Q: What does rev-vdW-DF2 give for the band of the O-H stretch of hydrogen-bonded OH bonded to Si (one mode per cell) at the reacting site before the step O-H* + Si(nPr)(OMe)3 → O-Si(nPr)(OMe)2* + MeOH on OH-terminated amorphous SiO2 (4.1 OH nm⁻²) (simulation cell of 1.5 nm²) (remark: not checked against measurements; one small patch, and a learned potential made the glass)?
A: The I_IR per cell (E ⊥ surface) is 11 km/mol.

Task: estimate the r2SCAN-D4//ωB97X-D3(BJ) result for gaseous SeCl(NMe2) (name: chloro(dimethylamido)selenium) (remark: not checked against measurements).
Answer: IP_vert 8.50 eV, adiabatic IP 7.95 eV, adiabatic EA (anion relaxes to weakly associated fragments) 1.69 eV and vertical detachment energy of the anion (weakly bound fragments) 3.54 eV